First-principles data

gas-phase ion-pair formation e⁻ + Co(acac)(C2H4) → Co(C2H4)⁺ + acac⁻ + e⁻, acac: acetylacetonato
functional: r²SCAN-D4//ωB97X-D3(BJ)
remark: not checked against measurements
thermochemical threshold energy at 0 K: 8.47 eV

Co(0001) surface, no adsorbates or surface termination groups, reaction Me* + H* → CH4 (ligand's removal by adsorbed hydrogen; following CH4 → Me* + H*), 0.84 nm² cell
functional: RPBE//r²SCAN+rVV10
remark: not checked against measurements; a higher saddle may lie on the way
activation barrier: 1.01 eV
reverse barrier (from the adsorbed products): 1.42 eV

monoclinic zirconium dioxide, Zr-site Mg neighboring Zr-site Ge, charge -1, spin 1/2, about C1 symmetry, nucleus: Mg with 6 O at 2.07 to 2.32 Å, part of the defect, 2.91 Å from the atom with the most spin
functional: DD-PBE0 on HSE06 geometries
remark: this charge is never the stable one
quadrupole coupling eQVzz/h of ²⁵Mg: 8.37 MHz
net spin on the atom (in its Voronoi cell): 0.002 electrons

α-cristobalite SiO$_2$(101) surface with 4.9 single silanol groups per nm², Ni atom (in HNiS; bonded to S, and to 2 O of the surface) of the adsorbed product of the step O-Ni(C5H5)* + H2S → O-Ni(SH)* + CpH (earlier: NiCp2 binds at O-H and loses Cp as CpH), coverage 0.61 per nm²
functional: HSE06 ΔSCF on r²SCAN+rVV10 geometries
remark: not checked against measurements; the product may have lower forms; less sure, as electrons probably drifted into a level that the hole pulls down; about the mean of a spin-split line; functionals disagree widely; less sure for a transition metal in a compound
core-level Ni 2p3/2 binding-energy shift (relative to Ni bonded to 4 C in gaseous Ni(CO)4): 0.40 eV

wurtzite ZnO [P63mc], Au migration by the interstitial mechanism, path: the lowest for long-range travel, charge +1
functional: r2SCAN
remark: a rival form or path lies close; not checked against measurements
migration barrier at a hydrostatic volume change of -1.5%: 1.035 eV
migration barrier at a hydrostatic volume change of +1.5%: 1.040 eV
migration barrier at -2% biaxial strain in the (001) plane: 1.150 eV
migration barrier at -1% strain under uniaxial stress along [100] in the most favourable orientation: 1.061 eV
migration barrier at +1% strain under uniaxial stress along [100] in the most favourable orientation: 1.024 eV

amorphous In-Zn oxide (In:Zn = 1:5), In atom (bonded to 5 O; 3.79 Å from the defect) at interstitial H (charge -1; as a hydroxyl; nearest metals Zn at 2.4 Å, Zn at 2.6 Å, Zn at 2.7 Å, Zn at 2.9 Å and Zn at 3.0 Å)
functional: r2SCAN
remark: not checked against measurements; a learned potential made the glass; it may ionize in a larger cell; metals trap two of the electrons, and in HSE06 such forms are almost never as stable as charge +1; without the cell's charged background, about 0.2 eV higher per unit of positive charge; with the core hole its sign may differ
initial-state In 1s binding-energy shift (relative to its element's mean in the defect-free film): 0.07 eV
initial-state In 1s binding-energy shift (relative to the same atom without the defect): 0.03 eV

the reaction Ir(CH2CHCH2)(CO)3* → Ir(CO)3* + CH2CHCH2* on Ir(111) precovered with 5.6 CO per nm², 1.61 nm² cell
functional: harmonic transition-state theory on optB88-vdW//rev-vdW-DF2
remark: the same calculation in rev-vdW-DF2 missed its lab check on clean surfaces' barriers; the barrier may be far too high, as the path may not begin at the reactant's lowest pose; may be too fast, as any rise to the separated fragments isn't counted
log10 of the reaction probability per collision from the gas (300 °C, if the layer doesn't block it): 0.0

the reaction MoO2* → MoO* + O* on Mo(110) precovered with 7.1 C per nm², 1.12 nm² cell
functional: r²SCAN+rVV10//rev-vdW-DF2
remark: the same calculation in rev-vdW-DF2 missed its lab check on clean surfaces' barriers; the layer has a lower arrangement that the search missed; the surface itself rearranges; the search may have missed a lower arrangement of the layer; may include a further rebuilding of the surface; the clean surface's value is doubtful
energy of the transition state less that on the clean surface, both relative to the gas: 0.16 eV

aqueous [Pb(C2H3O2)2(H2O)], roughly square pyramidal, singlet, ligand bound by 4 carboxyl O; ligand, in any protonation state: acetate
functional: ωB97M-V/SMD//B3LYP-D4 with 12 explicit outer waters
total intrinsic atomic orbital charge on the outer waters: -0.16 e

interstitial B inside the layer in free-standing monolayer 1T-PtSe2
functional: r²SCAN+rVV10
remark: not checked against measurements
binding energy of the free neutral atom to the sheet (positive if bound): 5.05 eV

amorphous Sc2O3, one He atom, at one cell's lowest site, centred 2.48 Å from the nearest atom of the undisturbed glass, closest contact He to Sc 2.49 Å, at rest
functional: r²SCAN+rVV10
remark: a learned potential made the glass
harmonic wavenumber of the guest with the glass held still (highest mode): 370 cm-1
harmonic wavenumber of the guest with the glass held still (2nd highest mode): 310 cm-1
harmonic wavenumber of the guest with the glass held still (3rd highest mode): 120 cm-1

parallel MoSi$_2$N$_4$ bilayer sliding from AbBcBbA BcCaCcB to AbBcBbA CaAbAaC stacking, under a vertical pressure of 8 GPa, sites lettered from the bottom, anions in capitals
functional: rev-vdW-DF2
remark: not checked against measurements
energy of a shear domain wall (Frenkel-Kontorova model): 2.729 eV/nm
energy of a tensile domain wall (Frenkel-Kontorova model): 4.571 eV/nm
width of a tensile domain wall (Frenkel-Kontorova model): 6.73 nm

bare Al(111), surface Al atom (bonded to 6 Al, and to 2 O of the adsorbate; 0.4 Å above the adsorbate-free surface's top heavy atom) beside reacted H2O2 (split into H2O (on Al) and O (on Al)), coverage 0.91 per nm²
functional: r²SCAN ΔSCF on r²SCAN+rVV10 geometries
remark: its lab check passed, but had no case like this; other products may be lower
core-level Al 2p3/2 binding energy (from the Fermi level, calibrated to one measured line): 73.67 eV
core-level Al 2p3/2 binding-energy shift (relative to the substrate's own line): 1.02 eV
initial-state part of the Al 2p3/2 shift (relative to the substrate's own line): 0.80 eV
final-state (screening) part of the Al 2p3/2 shift (relative to the substrate's own line): 0.22 eV

the gas-phase insertion BBr3 + SiF2 → BBr2SiBrF2
functional: transition-state theory with Eckart tunneling on ωB97M-V//ωB97X-D3(BJ)
remark: this method missed its lab check on rates; may be far slower at low pressure
log10 of the reaction probability per collision (100 °C, high-pressure limit): -6.3
log10 of the reaction probability per collision (200 °C, high-pressure limit): -6.0
log10 of the reaction probability per collision (300 °C, high-pressure limit): -5.8
log10 of the reaction probability per collision (400 °C, high-pressure limit): -5.6

a-InGaO (In:Ga = 1:1), O atom (bonded to 2 In and 1 Ga; 3.00 Å from the defect) at an O vacancy holding one H (charge -1; as H on metal; the missing O was bonded to 2 In and 1 Ga; nearest metals Ga at 1.9 Å, In at 2.3 Å, In at 2.5 Å, In at 3.6 Å and Ga at 3.7 Å)
functional: r2SCAN
remark: such values missed their lab check; a learned potential made the glass; it may ionize in a larger cell; metals trap two of the electrons, and in HSE06 such forms are almost never as stable as charge +1
quadrupole coupling C_Q of ¹⁷O: 3.82 MHz
field-gradient asymmetry η: 0.54

amorphous Ru24Ta36N40, melt-quenched
functional: PBEsol
remark: not fully relaxed; a learned potential made the glass
density: 12.3 g/cm³